Simulation summary

| formula | system | method | remark | segregation energy from the film's middle (negative if favorable) [eV per Ta] |
|---|---|---|---|---|
| a free-standing (101) film of 6 cation layers cut from tetragonal (P42/nmc) HfO2 | indexed on a 3.6 × 3.6 × 5.2 Å cell, bare, doped with 1 Ta for Hf and 1 N for O per 45 Å² cell, dopants in the outermost cation layer | r2SCAN+rVV10 | this method missed its lab check; the doped film is only metastable; the doped film is only metastable with the dopants in the middle | -0.319 |